crystal, symmetry, case, theory, remark, result
interstitial H in amorphous In-Zn oxide (In:Zn = 2:1), -, 168-atom sample no. 1, r²SCAN + transition-state theory, a learned potential made the glass; not checked against measurements, D(H⁺)/D(D⁺) at 100 °C 1.6; D(H⁺)/D(D⁺) at 200 °C 1.5; D(H⁺)/D(D⁺) at 300 °C 1.5; D(H⁺)/D(D⁺) at 400 °C 1.4
"Zn and Hf co-doped wurtzite AlN (25% and 25% of cation sites, respectively)", -, "relaxed lattice parameters and positions (zero stress), one Al24Zn12Hf12N48 SQS, no configurational averaging", r²SCAN+rVV10, this method missed its lab check, k_t² 22.6 %
InP (indium monophosphide), "F-43m, #216", "uniaxial strain ⊥ (110), zero transverse strain", DFT (r2SCAN), -, tensile Cauchy stress σ at a strain of 1.2% 1.44 GPa; tensile Cauchy stress σ at a strain of 3% 3.41 GPa; tensile Cauchy stress σ at a strain of 6% 6.29 GPa; tensile Cauchy stress σ at a strain of 9% 8.67 GPa; tensile Cauchy stress σ at a strain of 12% 10.5 GPa; tensile Cauchy stress σ at a strain of 15% 11.9 GPa
gas-phase ligand exchange CuCl + SiH3N(CH3)2 → Cu(N(CH3)2) + SiH3Cl, -, -, collision-limit rate theory on r²SCAN-D4//ωB97X-D3(BJ), "not checked against measurements; no saddle was found, and the real rate may be far lower; the pair may be trapped as a complex", log10 of an upper limit on the rate constant (cm³ molecule⁻¹ s⁻¹) at 100 °C in the high-pressure limit -21.3; log10 of an upper limit on the rate constant (cm³ molecule⁻¹ s⁻¹) at 200 °C in the high-pressure limit -18.7; log10 of an upper limit on the rate constant (cm³ molecule⁻¹ s⁻¹) at 300 °C in the high-pressure limit -17.0; log10 of an upper limit on the rate constant (cm³ molecule⁻¹ s⁻¹) at 400 °C in the high-pressure limit -15.8
the gas-phase reaction BCl2(OtBu) → BCl2(OH) + Me2C=CH2, -, -, r²SCAN-D4//PBE0-D3(BJ), not checked against measurements, enthalpy change of the reaction at 298 K 61.1 kJ/mol
Si₂Ge≡Ge• centre near the SiO2/relaxed Si0.25Ge0.75(001) interface, -, "1.4 Å into the Si0.25Ge0.75 from interface 1, total charge +1, reaction: Ge-H + H on an anion → bare Ge + H2", DFT (r2SCAN), one path at one site in one model; the reactants have a lower arrangement; the same calculation in HSE06 missed its lab check, "E_a (forward) 0.07 eV; reaction energy, ΔE -0.36 eV"
hydrogenated amorphous silicon-carbon alloy (a-SiC:H) with 42 at.% H (model composition Si40C44H60), -, "reaction Si-CH3 + H2 → Si-H + CH4 of one molecule with one Si-CH3 bond, at a representative 1.88 Å Si–C bond, with the attacked Si coordinated by 4 C, and the leaving C by 3 H and 1 Si at 109°, 112° and 113° to that bond", rev-vdW-DF2 on r²SCAN+rVV10 geometries, "barely checked against measurements; the glass is a bond-switching model; other bonds change too; probably about 0.2 eV too low, to judge by coupled cluster on molecules", reaction barrier measured from the free molecule and the empty glass 2.87 eV; activation energy relative to the molecule's lowest-energy state next to the bond 2.65 eV
otherwise H-covered Ge(001) with a (2×1) reconstruction, -, "reaction SiH2CH3* → SiH* + CH4(g) (elimination from an adsorbed fragment; the group's CH3 leaves with one of its own H atoms) at the two atoms of one dimer (Ge-SiH2CH3 and Ge-H), 2.56 nm² surface cell", ωB97M-V//r²SCAN+rVV10 with a CCSD(T) cluster correction, not checked against measurements, "activation energy from the start of the reaction path 2.91 eV; reverse barrier from the adsorbed products 1.24 eV; overall activation energy, largest rise from any state to a later one, with desorption included 2.91 eV"